DFT results

PBEsol predicts that NiRhRu2 (space group Pmmm) has a formation energy of 0.12 eV atom⁻¹.

PBE predicts that InAg2 (space group P63/mmc) has a formation energy of 0.00 eV atom⁻¹.

revTPSS gives Cs2Ga2Br3Cl3 (space group Fmm2) a formation energy of -1.36 eV atom⁻¹.

LDA predicts that Al4TaTi (space group Amm2) has a formation energy of -0.36 eV atom⁻¹.

PET-OMat-S (machine-learned potential) gives ordered TaW0.5Mo0.5C2 (space group Amm2) a formation energy of -0.25 eV atom⁻¹.

PBE+D3(BJ) gives ordered W0.5Mo0.5SeTe (space group P3m1) a formation energy of -0.37 eV atom⁻¹.

PET-MAD-S 1.6 (machine-learned potential) predicts that Sr2Ag2AsBi (space group P-6m2) has a formation energy of -0.79 eV atom⁻¹.

SevenNet-0 (machine-learned potential) gives ordered Sn0.5Ge0.5STe (space group Pm) (remark: doubtful: it includes the strain energy of another functional's geometry) a formation energy of -0.17 eV atom⁻¹.

r2SCAN predicts that Sr2TiNbO6 (space group P4/mmm) has a formation energy of -3.29 eV atom⁻¹.

r2SCAN predicts that InAgRbCsI6 (space group F-43m) (remark: doubtful: it includes the strain energy of another functional's geometry) has a formation energy of -1.14 eV atom⁻¹.

PBEsol predicts that V4CP2 (space group P-62m) has a formation energy of -0.88 eV atom⁻¹.

r2SCAN gives TaSbO5 (space group I4mm) a formation energy of -2.09 eV atom⁻¹.

PET-OMat-S (machine-learned potential) gives Mg3SSeTe (space group Imm2) a formation energy of -1.15 eV atom⁻¹.

LDA predicts that AsPSe3 (space group C2/m) (remark: doubtful: it includes the strain energy of another functional's geometry) has a formation energy of -0.07 eV atom⁻¹.

PBE gives NbVO4 (space group Pbcn) a formation energy of -2.58 eV atom⁻¹.

PBE predicts that InAgAu (space group P63/mmc) (remark: doubtful: it includes the strain energy of another functional's geometry) has a formation energy of -0.01 eV atom⁻¹.

When Ga2O3 (β, C2/m) is measured, the formation enthalpy is -260.3 kcal/mol (298 K). PBE+D4 predicts that post-perovskite gallium oxide (remark: doubtful: it includes the strain energy of another functional's geometry) has a formation energy of -1.67 eV atom⁻¹.

MACE-MPA-0 (machine-learned potential) gives ordered InGa0.5Al0.5O3 (space group P-6m2) a formation energy of -2.15 eV atom⁻¹.

PET-OMAD-S (machine-learned potential) predicts that PbHgNa2Li4 (space group P4/mmm) has a formation energy of -0.25 eV atom⁻¹.

LDA predicts that ordered SrHf0.5Ti0.5O3 (space group Pmm2) (remark: doubtful: it includes the strain energy of another functional's geometry) has a formation energy of -3.59 eV atom⁻¹.

PBEsol predicts that CoYSrO4 (space group Cmmm) (Amm2 ordered phase, 67% dissimilar pairs) has a formation energy of -2.49 eV atom⁻¹.

PBE predicts that MgCuS2 (space group P-4m2) has a formation energy of -0.71 eV atom⁻¹.

r2SCAN+rVV10 predicts that Bi2Cd3S2Cl8 (space group C2/m) (remark: doubtful: it includes the strain energy of another functional's geometry) has a formation energy of -1.10 eV atom⁻¹.

SCAN gives ZrSe2 (space group Fm-3m) (remark: doubtful: it includes the strain energy of another functional's geometry) a formation energy of -1.19 eV atom⁻¹.

PBEsol predicts that FeGe2SeTe2 (space group P3m1) (remark: not the ground state) has a formation energy of 0.03 eV atom⁻¹.

r2SCAN gives AuAsS (space group Pnma) (remark: doubtful: it includes the strain energy of another functional's geometry) a formation energy of 0.02 eV atom⁻¹.

PBE+U gives Er2V2O7 (space group Fd-3m) a formation energy of -3.26 eV atom⁻¹.

PBEsol gives CrMoC2 (space group P63/mmc) a formation energy of -0.04 eV atom⁻¹.

RPBE predicts that AlCu2Pt (space group Cmmm) (remark: doubtful: it includes the strain energy of another functional's geometry) has a formation energy of -0.32 eV atom⁻¹.

MACE-MPA-0 (machine-learned potential) gives MoSnS4 (space group Cmmm) a formation energy of -0.27 eV atom⁻¹.

rVV10 gives GeZnO2 (space group P4mm) a formation energy of -1.14 eV atom⁻¹.

optB88-vdW gives ordered YTe0.5Se0.5 (space group R-3m) a formation energy of -1.64 eV atom⁻¹.